With optB88-vdW, we obtain for TiNbP2 (P-3m1) a density of states N(E) averaged over approximately EF ± 0.2 eV of 0.874 states/eV per atom and a mean Fermi speed of 2.826 10⁵ m/s.